Simulation summary

According to r2SCAN, Sr₂AgAu₇ (P-4m2) has an absorption of a small sphere in water (400 to 700 nm) of 30 μm²/μm³ and an absorption of a small sphere in water (700 to 1350 nm) of 6.7 μm²/μm³. According to r2SCAN, Sc₆As₃PS₂ (C2/m) has an absorption of a small sphere in water (400 to 700 nm) of 12 μm²/μm³ and an absorption of a small sphere in water (700 to 1350 nm) of 13 μm²/μm³. According to r2SCAN, HfNiAl₄ (Cmcm) has an absorption of a small sphere in water (400 to 700 nm) of 10 μm²/μm³ and an absorption of a small sphere in water (700 to 1350 nm) of 3.7 μm²/μm³. According to r2SCAN, Cu₂Au₃In (Cmmm) has an absorption of a small sphere in water (400 to 700 nm) of 24 μm²/μm³ and an absorption of a small sphere in water (700 to 1350 nm) of 1.5 μm²/μm³. According to r2SCAN, TaNbMn (I4mm) has an absorption of a small sphere in water (400 to 700 nm) of 8.0 μm²/μm³ and an absorption of a small sphere in water (700 to 1350 nm) of 3.6 μm²/μm³. At the r²SCAN+rVV10 level, AgSb₃ (R-3m) shows an absorption of a small sphere in water (400 to 700 nm) of 6.2 μm²/μm³ and an absorption of a small sphere in water (700 to 1350 nm) of 2.2 μm²/μm³. According to r2SCAN, HfNiCu (Cmmm) has an absorption of a small sphere in water (400 to 700 nm) of 9.4 μm²/μm³ and an absorption of a small sphere in water (700 to 1350 nm) of 6.3 μm²/μm³. According to r²SCAN+rVV10, Y₃Bi₂Sb (P-3m1) has an absorption of a small sphere in water (400 to 700 nm) of 12 μm²/μm³ and an absorption of a small sphere in water (700 to 1350 nm) of 4.2 μm²/μm³. At the r2SCAN level, Pd₇GeSb₂ (I4/mmm) shows an absorption of a small sphere in water (400 to 700 nm) of 19 μm²/μm³ and an absorption of a small sphere in water (700 to 1350 nm) of 4.2 μm²/μm³. At the r2SCAN level, Zr₂NbGe (P4/mmm) shows an absorption of a small sphere in water (400 to 700 nm) of 12 μm²/μm³ and an absorption of a small sphere in water (700 to 1350 nm) of 4.5 μm²/μm³. According to r2SCAN, La₃N₂Br (P6₃/mmc) has an absorption of a small sphere in water (400 to 700 nm) of 17 μm²/μm³ and an absorption of a small sphere in water (700 to 1350 nm) of 17 μm²/μm³. According to r2SCAN, CrMnFeAs (F-43m) has an absorption of a small sphere in water (400 to 700 nm) of 8.0 μm²/μm³ and an absorption of a small sphere in water (700 to 1350 nm) of 2.7 μm²/μm³. At the r2SCAN level, BaAuGa₃ (Cmcm) shows an absorption of a small sphere in water (400 to 700 nm) of 17 μm²/μm³ and an absorption of a small sphere in water (700 to 1350 nm) of 5.4 μm²/μm³. At the r2SCAN level, TiNb4B6 (Cmmm) shows an absorption of a small sphere in water (400 to 700 nm) of 13 μm²/μm³ and an absorption of a small sphere in water (700 to 1350 nm) of 4.9 μm²/μm³. At the r²SCAN+U level, Sr₂MnPtO₆ (I4/m) shows an absorption of a small sphere in water (400 to 700 nm) of 16 μm²/μm³ and an absorption of a small sphere in water (700 to 1350 nm) of 13 μm²/μm³. At the r2SCAN level, LaMgIr₄ (F-43m) shows an absorption of a small sphere in water (400 to 700 nm) of 14 μm²/μm³ and an absorption of a small sphere in water (700 to 1350 nm) of 3.0 μm²/μm³. According to r2SCAN, Ta₄NbRu (P4/mmm) has an absorption of a small sphere in water (400 to 700 nm) of 13 μm²/μm³ and an absorption of a small sphere in water (700 to 1350 nm) of 3.9 μm²/μm³. According to r2SCAN, Ba₂Au₄Zn₃Sn (P-4m2) has an absorption of a small sphere in water (400 to 700 nm) of 21 μm²/μm³ and an absorption of a small sphere in water (700 to 1350 nm) of 4.7 μm²/μm³. According to r2SCAN, HfRh₃B (Pm-3m) has an absorption of a small sphere in water (400 to 700 nm) of 7.7 μm²/μm³ and an absorption of a small sphere in water (700 to 1350 nm) of 3.0 μm²/μm³. According to r²SCAN+rVV10, Sb₄Te₃ (R-3m) has an absorption of a small sphere in water (400 to 700 nm) of 7.5 μm²/μm³ and an absorption of a small sphere in water (700 to 1350 nm) of 1.9 μm²/μm³. According to r2SCAN, Ni₅Pt₃ (P4/mmm) has an absorption of a small sphere in water (400 to 700 nm) of 14 μm²/μm³ and an absorption of a small sphere in water (700 to 1350 nm) of 2.9 μm²/μm³. At the r²SCAN+rVV10 level, SrGeP (P4/nmm) shows an absorption of a small sphere in water (400 to 700 nm) of 20 μm²/μm³ and an absorption of a small sphere in water (700 to 1350 nm) of 14 μm²/μm³. At the r2SCAN level, TaFeRuPt (Pmmm) shows an absorption of a small sphere in water (400 to 700 nm) of 7.6 μm²/μm³ and an absorption of a small sphere in water (700 to 1350 nm) of 3.4 μm²/μm³. At the r2SCAN level, Pd₃AuSn (C2/c) shows an absorption of a small sphere in water (400 to 700 nm) of 23 μm²/μm³ and an absorption of a small sphere in water (700 to 1350 nm) of 5.7 μm²/μm³. At the r2SCAN level, IrCuGe₄ (I4/mcm) shows an absorption of a small sphere in water (400 to 700 nm) of 9.2 μm²/μm³ and an absorption of a small sphere in water (700 to 1350 nm) of 3.0 μm²/μm³. At the r2SCAN level, La₄Pd₁₂Cu (Im-3m) shows an absorption of a small sphere in water (400 to 700 nm) of 9.8 μm²/μm³ and an absorption of a small sphere in water (700 to 1350 nm) of 4.7 μm²/μm³. At the r2SCAN level, Ti2Rh5Ge (Pbam) shows an absorption of a small sphere in water (400 to 700 nm) of 6.3 μm²/μm³ and an absorption of a small sphere in water (700 to 1350 nm) of 2.9 μm²/μm³. According to r2SCAN, BaPtGe2 (Cmcm) has an absorption of a small sphere in water (400 to 700 nm) of 20 μm²/μm³ and an absorption of a small sphere in water (700 to 1350 nm) of 8.3 μm²/μm³. According to r2SCAN, SrAu₃Ge (I4mm) has an absorption of a small sphere in water (400 to 700 nm) of 22 μm²/μm³ and an absorption of a small sphere in water (700 to 1350 nm) of 5.6 μm²/μm³. At the r2SCAN level, Pt₂Cu₅Zn (Pbam) shows an absorption of a small sphere in water (400 to 700 nm) of 18 μm²/μm³ and an absorption of a small sphere in water (700 to 1350 nm) of 3.4 μm²/μm³. According to r2SCAN, Sc5Rh4Pt (P4/mmm) has an absorption of a small sphere in water (400 to 700 nm) of 24 μm²/μm³ and an absorption of a small sphere in water (700 to 1350 nm) of 5.7 μm²/μm³. At the r2SCAN level, Ag₂AuAl (C2/m) shows an absorption of a small sphere in water (400 to 700 nm) of 20 μm²/μm³ and an absorption of a small sphere in water (700 to 1350 nm) of 2.9 μm²/μm³.